{"compound": "Si4O5N2 in non-crystalline form", "system": "one CH4 molecule, transition state at the bottleneck of one cell, in a ring of 6 Si, 3 N and 3 O atoms, centered 1.97 Å from the nearest atom of the unperturbed glass, shortest contact H–O 1.89 Å", "method": "r2SCAN+rVV10", "remark": "a learned potential made the glass", "7th highest guest harmonic frequency in the frozen-host approximation [1/cm]": 1370, "8th highest guest harmonic frequency in the frozen-host approximation [1/cm]": 1340, "9th highest guest harmonic frequency in the frozen-host approximation [1/cm]": 1330, "10th highest guest harmonic frequency in the frozen-host approximation [1/cm]": 560, "11th highest guest harmonic frequency in the frozen-host approximation [1/cm]": 450, "12th highest guest harmonic frequency in the frozen-host approximation [1/cm]": 440}
{"compound": "SiO2 (amorphous, low density)", "system": "one H2 molecule, TS geometry at one supercell's bottleneck, ringed by 9 Si and 9 O atoms and centred 2.68 Å from the nearest atom of the empty host, with a closest H–O contact of 2.52 Å", "method": "r2SCAN+rVV10", "remark": "the glass is a bond-switching model; one of the path's saddles is unconfirmed, so the barrier may be too low", "guest harm. vib. freq. (highest, glass fixed) [1/cm]": 4390, "2nd highest guest harmonic frequency in the frozen-host approximation [1/cm]": 410, "rigid-host harmonic frequency ω of guest mode 3 (in descending order of frequency) [1/cm]": 250, "4th highest guest harmonic frequency in the frozen-host approximation [1/cm]": 140, "5th highest guest harmonic frequency in the frozen-host approximation [1/cm]": 130}
{"compound": "porous low-k organosilicate glass (SiCOH) with two methyl groups per three Si atoms (simulated as Si27C18O45H54)", "system": "one N2 molecule, static, min.-energy site, 1 cell, d(center–nearest atom) = 2.84 Å in pristine glass, min. contact d(N···H) = 2.73 Å", "method": "r2SCAN+rVV10", "remark": "the glass is a bond-switching model", "guest harm. vib. freq. (highest, glass fixed) [1/cm]": 2490, "2nd highest guest harmonic frequency in the frozen-host approximation [1/cm]": 80, "rigid-host harmonic frequency ω of guest mode 3 (in descending order of frequency) [1/cm]": 60, "4th highest guest harmonic frequency in the frozen-host approximation [1/cm]": 50}
{"compound": "hydrogenated amorphous silicon nitride (a-SiN:H, 20 at.% H, Si44N62H26 supercell)", "system": "one H2 molecule, at one cell's bottleneck, in a ring of 6 Si and 6 N atoms, centred 1.23 Å from the nearest atom of the undisturbed glass, closest contact H to H 1.65 Å, at the transition state", "method": "r2SCAN+rVV10", "remark": "the glass is a bond-switching model", "guest harm. vib. freq. (highest, glass fixed) [1/cm]": 4460, "2nd highest guest harmonic frequency in the frozen-host approximation [1/cm]": 1080, "rigid-host harmonic frequency ω of guest mode 3 (in descending order of frequency) [1/cm]": 640, "4th highest guest harmonic frequency in the frozen-host approximation [1/cm]": 610, "5th highest guest harmonic frequency in the frozen-host approximation [1/cm]": 420}
{"compound": "a-SiOCN containing 11 at.% H (Si40O40N18C10H14 cell)", "system": "one Ne atom, at one cell's bottleneck, in a ring of 11 Si, 2 C, 2 N and 7 O atoms, centred 2.25 Å from the nearest atom of the undisturbed glass, closest contact Ne to H 2.30 Å, at the transition state", "method": "r2SCAN+rVV10", "remark": "the glass is a bond-switching model; the top is approximate, as no saddle converged", "guest harm. vib. freq. (highest, glass fixed) [1/cm]": 140, "2nd highest guest harmonic frequency in the frozen-host approximation [1/cm]": 120}
{"compound": "hydrogenated amorphous silicon carbonitride (SiCN:H) with 21% H (modelled as Si46N32C26H28)", "system": "one CH4 molecule, at one cell's lowest site, centred 2.46 Å from the nearest atom of the undisturbed glass, closest contact H to H 2.21 Å, at rest", "method": "r2SCAN+rVV10", "remark": "the glass is a bond-switching model; for the intact gas, which may also react with the glass", "guest harm. vib. freq. (highest, glass fixed) [1/cm]": 3130, "2nd highest guest harmonic frequency in the frozen-host approximation [1/cm]": 3120, "rigid-host harmonic frequency ω of guest mode 3 (in descending order of frequency) [1/cm]": 3100, "4th highest guest harmonic frequency in the frozen-host approximation [1/cm]": 2980, "5th highest guest harmonic frequency in the frozen-host approximation [1/cm]": 1550, "6th highest guest harmonic frequency in the frozen-host approximation [1/cm]": 1540}
{"compound": "phosphosilicate glass with one P to eight Si (modelled as Si32P4O74)", "system": "one CO2 molecule, at one cell's lowest site, centred 2.7 Å from the nearest atom of the undisturbed glass, closest contact C to O 2.86 Å, at rest", "method": "r2SCAN+rVV10", "remark": "the glass is a bond-switching model; bonds of the glass change", "guest harm. vib. freq. (highest, glass fixed) [1/cm]": 2410, "2nd highest guest harmonic frequency in the frozen-host approximation [1/cm]": 1350, "rigid-host harmonic frequency ω of guest mode 3 (in descending order of frequency) [1/cm]": 640, "4th highest guest harmonic frequency in the frozen-host approximation [1/cm]": 640, "5th highest guest harmonic frequency in the frozen-host approximation [1/cm]": 150, "6th highest guest harmonic frequency in the frozen-host approximation [1/cm]": 120}
{"compound": "CH2-bridged OSG (SiCOH) with CH2 at 25% of the bridging sites (modeled as Si32C16O48H32)", "system": "one triplet O2 molecule, at one cell's bottleneck, in a ring of 8 Si, 2 C and 6 O atoms, centred 2.11 Å from the nearest atom of the undisturbed glass, closest contact O to H 2.23 Å, at the transition state", "method": "r2SCAN+rVV10", "remark": "the glass is a bond-switching model; the search can miss sites where the gas takes an electron or reacts", "guest harm. vib. freq. (highest, glass fixed) [1/cm]": 1630, "2nd highest guest harmonic frequency in the frozen-host approximation [1/cm]": 270, "rigid-host harmonic frequency ω of guest mode 3 (in descending order of frequency) [1/cm]": 240, "4th highest guest harmonic frequency in the frozen-host approximation [1/cm]": 200, "5th highest guest harmonic frequency in the frozen-host approximation [1/cm]": 170}